DFT results

amorphous SiO2 with 4.1 OH/nm², band of the O-H stretch of weakly hydrogen-bonded OH bonded to Si (one mode per cell) at the reacting site before the step O-H* + O-Ru(EtCp)* → (O)2Ru* + EtCpH (earlier: Ru(EtCp)(dmpd) binds at O-H and loses dmpd as Hdmpd; dmpd = 2,4-dimethylpentadienyl), 1.5 nm² cell | rev-vdW-DF2 (remark: one small patch, and a learned potential made the glass) | mean bond distance of the stretching bonds: 0.977 Å